{"formula": "Mo3VSe7Te", "sg": "P3m1", "case": "Sb substituting for Se (site 7 of 7), 14.3% Sb", "xc": "r²SCAN+D3(BJ)", "DOS near EF (about ±0.4 eV) [states/eV per atom]": 0.339, "spin polarization around the Fermi energy [%]": -12.32, "net spin magnetic moment per cell [μB]": 1.37, "maximum local spin moment [μB]": 1.091}